Calculations on tetragonal Cu15In4 (space group P4/mmm, #123) with rVV10 yield a density of states N(E) averaged over approximately EF ± 0.4 eV of 0.312 states/eV per atom. With r²SCAN, we obtain for a neutral oxygen-site vacancy (site 2 of 4) in monoclinic Pb2HfTiO6 (space group Cm, #8) (30-atom cell, μi = μi(pure element)) a defect formation energy of 5.48 eV. Calculations on a cadmium atom occupying an indium lattice site (next to 2 As and 2 P) in triclinic In2Ga4P3As3 (space group P1, #1) (1/4 substitution) with HSE yield a calculated largest gap near EF of 0.688 eV and a calculated energy gap between occupied and unoccupied states of 0.000 eV. Calculations on the orthorhombic YIrGe (110) surface (space group Pnma, #62) (d_slab = 7.2 Å) with r2SCAN+SOC yield a workfunction of 3.82 eV. With GW (G0W0 from r2SCAN), we obtain for a fluorine atom occupying an oxygen lattice site in orthorhombic Cs2IrOCl5 (space group Cmcm, #63) (1/4 substitution) a calculated energy gap between occupied and unoccupied states of 2.286 eV. With r²SCAN, we obtain for a chlorine atom occupying an oxygen lattice site in trigonal Ag5Pb2O6 (space group P-31m, #162) (1/12 substitution) a density of states N(E) averaged over approximately EF ± 0.4 eV of 0.082 states/eV per atom. With PET-OMat-S (machine-learned potential), we obtain for the (10-10) surface of Ti2Al (space group P-62m) (4.3 Å film) a surface energy per unit area of 1.59 J/m². Calculations on a phosphorus atom occupying an oxygen lattice site (site 1 of 2) in rhombohedral MgY2HfO6 (space group R3, #146) (1/24 substitution) with r²SCAN yield a cell spin magnetic moment of 1 μ_B and a maximum local spin moment of 0.411 μ_B.